Calculated properties

r²SCAN with HSE06 band edges predicts that the BAs (110)/PdTe2 interface (remark: this method failed its lab check) has an electron barrier of 1.41 eV and a hole barrier of 0.35 eV.
r²SCAN with HSE06 band edges predicts that the 4H-SiC (000-1)/Ti2Pd interface (remark: this method failed its lab check) has an electron barrier of 0.97 eV and a hole barrier of 2.17 eV.